Computed values

We ran DFT-r2SCAN on ordered Cd0.2Zn0.8S (space group P3m1) (-1% biaxial strain in the (0001) plane) and found that its lattice strain perpendicular to the (0001) planes is 0.626 %.
When TaNb5C6 (space group P-6) (-1% biaxial strain in the (0001) plane) is calculated with DFT-r2SCAN, the lattice strain perpendicular to the (0001) planes is 0.779 %.
When InGaO3 (space group R-3) (+1% biaxial strain in the (0001) plane) is calculated with DFT-r2SCAN, the lattice strain perpendicular to the (0001) planes is -0.854 %.
When CaCo2Zn9 (space group P6/mmm) (-2.4% biaxial strain in the (0001) plane) is calculated with DFT-PBEsol, the lattice strain perpendicular to the (0001) planes is 4.408 %.
When Mn2SbPb (space group P-6m2) (+1% biaxial strain in the (0001) plane) is calculated with DFT-PBE, the lattice strain perpendicular to the (0001) planes is -0.731 %.
We ran DFT-PBEsol on Ti3Co3Ge2Si (space group P-6) (-2% biaxial strain in the (0001) plane) and found that its lattice strain perpendicular to the (0001) planes is 2.006 %.
We ran DFT-PBE on Hg2AsF (space group P-6m2) (+1.5% biaxial strain in the (0001) plane) and found that its lattice strain perpendicular to the (0001) planes is -0.620 %.
We ran DFT-PBEsol on niobium phosphide (NbP) (space group P-6m2) (+1% biaxial strain in the (0001) plane) and found that its lattice strain perpendicular to the (0001) planes is -0.751 %.
We ran DFT-PBEsol on ordered Hg0.5Zn0.5S0.5Se0.5 (space group R3m) (-1.5% biaxial strain in the (0001) plane) and found that its lattice strain perpendicular to the (0001) planes is 1.227 %.
We ran rVV10 on ordered W0.25Mo0.75S2 (space group P-6m2) (-1.6% biaxial strain in the (0001) plane) and found that its lattice strain perpendicular to the (0001) planes is 0.744 %.
When ordered W0.5Mo0.5Al5 (space group P312) (-2% biaxial strain in the (0001) plane) is calculated with DFT-PBEsol, the lattice strain perpendicular to the (0001) planes is 0.866 %.
When paraelectric LN (space group R-3c) (-1% biaxial strain in the (0001) plane) is calculated with DFT-PBE, the lattice strain perpendicular to the (0001) planes is 0.750 %.
We ran DFT-PBE on ordered Sc0.6Al0.4N (space group R-3m) (+0.8% biaxial strain in the (0001) plane) and found that its lattice strain perpendicular to the (0001) planes is -0.291 %.
We ran DFT-PBEsol on ordered Ga0.8Al0.2P0.4As0.6 (space group R3m) (-0.75% biaxial strain in the (0001) plane) and found that its lattice strain perpendicular to the (0001) planes is 0.353 %.
We ran DFT-PBEsol on high tridymite (silicon dioxide) (+1.2% biaxial strain in the (0001) plane) and found that its lattice strain perpendicular to the (0001) planes is -0.870 %.
When β-zirconium nitride iodide (-1% biaxial strain in the (0001) plane) is calculated with PBE+D3(BJ), the lattice strain perpendicular to the (0001) planes is 0.548 %.
We ran DFT-PBEsol on InY2AlN4 (space group P3m1) (-1% biaxial strain in the (0001) plane) and found that its lattice strain perpendicular to the (0001) planes is 1.306 %.
We ran DFT-PBEsol on 4H-silicon carbide (-1.6% biaxial strain in the (0001) plane) and found that its lattice strain perpendicular to the (0001) planes is 0.348 %.
We ran DFT-PBEsol on TiO2 (space group P3221) (-1.5% biaxial strain in the (0001) plane) and found that its lattice strain perpendicular to the (0001) planes is 1.820 %.
We ran DFT-PBE on cobalt(II) telluride (CoTe) (space group P63/mmc) (-0.75% biaxial strain in the (0001) plane) and found that its lattice strain perpendicular to the (0001) planes is 0.617 %.
We ran DFT-PBE on ordered PbS0.25Se0.5Te0.25 (space group R3m) (-1% biaxial strain in the (0001) plane) and found that its lattice strain perpendicular to the (0001) planes is 1.014 %.
We ran DFT-PBEsol on ordered Mg0.5Zn0.5O (space group P3m1) (-1.5% biaxial strain in the (0001) plane) and found that its lattice strain perpendicular to the (0001) planes is 1.651 %.
When ordered Ga0.5In0.5N (space group R-3m) (-3.6% biaxial strain in the (0001) plane) is calculated with DFT-PBEsol, the lattice strain perpendicular to the (0001) planes is 1.736 %.
We ran DFT-PBE on Hf2ZrNb2N5 (space group R-3m) (-2% biaxial strain in the (0001) plane) and found that its lattice strain perpendicular to the (0001) planes is 1.800 %.
We ran DFT-r2SCAN on Hf5NbN6 (space group P-3m1) (+1% biaxial strain in the (0001) plane) and found that its lattice strain perpendicular to the (0001) planes is -0.836 %.
When ordered MoS0.5Se0.5Te (space group P3m1) (-1.5% biaxial strain in the (0001) plane) is calculated with PBE+D3(BJ), the lattice strain perpendicular to the (0001) planes is 0.629 %.
When rhombohedral Bi2Se3 (space group R-3m) (+0.8% biaxial strain in the (0001) plane) is calculated with PBE+D3(BJ), the lattice strain perpendicular to the (0001) planes is -0.895 %.
We ran DFT-PBEsol on Fe3In2 (space group R-3m) (+1% biaxial strain in the (0001) plane) and found that its lattice strain perpendicular to the (0001) planes is -0.454 %.
When ordered In0.75Ga0.25Se (space group P3m1) (+1% biaxial strain in the (0001) plane) is calculated with PBE+D3(BJ), the lattice strain perpendicular to the (0001) planes is -0.618 %.
We ran DFT-PBEsol on PbSi7C8 (space group R3m) (+0.5% biaxial strain in the (0001) plane) and found that its lattice strain perpendicular to the (0001) planes is -0.124 %.
When wurtzite cadmium telluride (space group P63mc) (+0.5% biaxial strain in the (0001) plane) is calculated with DFT-PBEsol, the lattice strain perpendicular to the (0001) planes is -0.375 %.
We ran DFT-r2SCAN on Cs2FCl (space group R-3m) (-1.2% biaxial strain in the (0001) plane) and found that its lattice strain perpendicular to the (0001) planes is 1.290 %.